Simulation summary

| formula | symmetry | case | functional | remark | formation energy [eV per atom] | lab value |
|---|---|---|---|---|---|---|
| YScO<sub>3</sub> | #155 | - | MACE-MPA-0+D3(BJ) (machine-learned potential) | - | -3.72 | - |
| Ba2SnTiO6 | P4/mmm | - | SevenNet-0 (machine-learned potential) | - | -2.68 | - |
| In<sub>2</sub>Ga<sub>2</sub>AlP<sub>5</sub> | #5 | C2 configuration | PET-OMat-S+D3(BJ) (machine-learned potential) | - | -0.34 | - |
| CoNiSn<sub>2</sub> | #164 | - | GGA-PBE | - | 0.02 | - |
| TeO2 | P43212 | - | GGA-PBEsol | - | -1.12 | formation enthalpy -77.1 kcal/mol (298 K) |
| Cs<sub>3</sub>NbO<sub>8</sub> | #121 | - | WC | doubtful: it includes the strain energy of another functional's geometry | -1.46 | - |
| Ga2SeS | P-6m2 | - | PBE+D4 | - | -0.62 | - |
| SnSb<sub>2</sub>S<sub>2</sub>Te<sub>2</sub> | #160 | - | rev-vdW-DF2 | - | -0.12 | - |
| AgTaO3 | R-3c | - | SevenNet-l3i5+D3(BJ) (machine-learned potential) | - | -2.01 | - |
| Al<sub>2</sub>PbSnO<sub>6</sub> | #123 | - | SevenNet-l3i5 (machine-learned potential) | - | -0.66 | - |
| BiInSb2Te6 | - | sheet | LDA | - | -0.12 | - |
| O3-type NaCoO<sub>2</sub> | - | - | LAK | - | -1.73 | - |
| ScB7N8 | P-6m2 | - | vdW-DF2 | doubtful: it includes the strain energy of another functional's geometry | -0.55 | - |
| TiSnS | #156 | - | WC | doubtful: it includes the strain energy of another functional's geometry | -0.76 | - |
| Hg4S2SeTe | P3m1 | P3m1 order with 30% unlike pairs | GGA-PBEsol | doubtful | -0.14 | - |
| NbSTe | #164 | - | PBE+D3(BJ) | - | -0.76 | - |